r2SCAN run on orthorhombic CaAlO4B [Ccc2] finished: mean Ca Bader volume = 12.5 Å³, mean Al Bader volume = 3.5 Å³, mean B Bader volume = 1.6 Å³, mean O Bader volume = 17.5 Å³
r2SCAN run on A15 Ta3Ge finished: mean Ta Bader volume = 16.6 Å³, mean Ge Bader volume = 18.4 Å³